Simulation summary

Task: estimate the r²SCAN result for B trapped at a vacancy of Hf in HfC [Fm-3m] (B next to 4 C, host C displaced off the lattice sites).
Answer: vibrational energy ħω of B in the fixed host (lowest of three modes) 40 meV, vibrational energy ħω of B in the fixed host (middle of three modes) 56 meV and vibrational energy ħω of B in the fixed host (highest of three modes) 94 meV

Task: estimate the r²SCAN result for one B atom captured by the O monovacancy in iridium oxide [P42/mnm] (3 O neighboring B, with off-lattice displacement of host Ir).
Answer: vibrational energy ħω of B in the fixed host (lowest of three modes) 55 meV, vibrational energy ħω of B in the fixed host (middle of three modes) 98 meV and vibrational energy ħω of B in the fixed host (highest of three modes) 112 meV